First-principles data

We ran r2SCAN meta-GGA on MnAc$_2$SbS$_6$ [P2$_1$/c, monoclinic] and found that its average QTAIM charge of Mn is 1.29 e, its average QTAIM charge of Ac is 2.13 e, its average QTAIM charge of Sb is 1.41 e and its average QTAIM charge of S is -1.16 e.